First-principles data

With DFT-r2SCAN, we obtain for monoclinic SnAgPd4 (C2/m, No. 12) an energy above the ground-state hull of 54 meV/atom. Calculations on TiNi2Pt9 (P4/mmm) with DFT-r2SCAN yield an energy above the ground-state hull of 22 meV/atom, a DOS(E_F) of 0.97 per eV per atom and an unrenormalized Sommerfeld coefficient γ_0 of 27.5 mJ/(mol K²). Calculations on triclinic ReLa6I10 (P-1, No. 2) with r2SCAN+rVV10 yield an energy above the ground-state hull of 12 meV/atom, a cohesive energy E_c of 4.28 eV/atom, a ρ_calc of 5.35 g/cm³ and an energy of formation including the spin-orbit interaction of -1.442 eV/atom. With DFT-r2SCAN, we obtain for cubic GaIn7 (Fm-3m, No. 225) an energy above the ground-state hull of 50 meV/atom.